Computed values

regular O atom near the interface of amorphous Al2O3 on β-Ga2O3(-201), 3.4 Å into the amorphous Al2O3 from interface 2, total charge +1, reaction: O-H → H on another O, sought towards the channel's middle by r²SCAN + transition-state theory with a kT/h prefactor (remark: one path at one site in one model; not checked against measurements) -> log10 of the zero-point-energy-corrected forward reaction frequency in Hz (s⁻¹) at 125 °C 7.9, log10 of the zero-point-energy-corrected forward reaction frequency in Hz (s⁻¹) at 400 °C 10.2
AlAs (aluminum arsenide), vanadium dopant on an Al site, defect conc. 1E20/cm³, zero charge, 2 unpaired e⁻ by r²SCAN + T-matrix and Boltzmann transport (remark: this method missed its lab check; leaves out scattering by the defect's spin or reorientation) -> κ_L at 200 K 81.4 W m-1 K-1, κ_L at 400 K 44.1 W m-1 K-1, κ_L at 600 K 29.9 W m-1 K-1